## MgO (space group Fm-3m), N on O's site next to a vacancy of O, charge 0, spin 1/2, about C2v symmetry, nucleus: Mg with 1 N at 2.04 Å and 4 O at 2.04 to 2.13 Å, 3.14 Å from the atom with the most spin, mean of 2 alike
r2SCAN on HSE06 geometries results
magnesium-25 quadrupole coupling constant eQV_zz/h: -12.4 MHz
Voronoi spin population of the atom: 0.090 electrons

## monoclinic ZrO2 (space group P2_1/c), calcium atom occupying a zirconium lattice site adjacent to a chlorine atom occupying an oxygen lattice site, charge 0, spin 1/2, on the O site with 3 Zr at a mean 2.09 Å, about C1 symmetry, nucleus: Zr with 6 O at 2.06 to 2.19 Å and 1 Cl at 2.48 Å, 4.42 Å from the atom with the most spin
DD-PBE0 on HSE06 geometries results
remark: this charge is never the stable one
quadrupolar coupling constant of ⁹¹Zr: -33.4 MHz
Voronoi spin population of the atom: 0.002 electrons